DFT results

rev-vdW-DF2 run on 1T-CrS2, +0.8% (0001) biaxial strain finished: lattice constant a = 3.336 Å, lattice constant c = 5.260 Å, density = 3.803 g/cm³, mean distance to the nearest neighbour = 2.344 Å, shortest distance from S to its first shell of neighbours = 2.344 Å, longest distance from S to its first shell of neighbours = 2.344 Å
rigid-ion Morse (force field) run on TiSiO4 (P321) finished: volume = 18.8 Å³ per atom
GGA-PBE run on In2Ga3Sb5 (C2) finished: elastic Debye temperature = 220.7 K
PET-OMat-S+D3(BJ) (machine-learned potential) run on YScInN3 (Cmmm) finished: transverse speed of sound in a polycrystal = 4.220 km/s, elastic Debye temperature = 593.8 K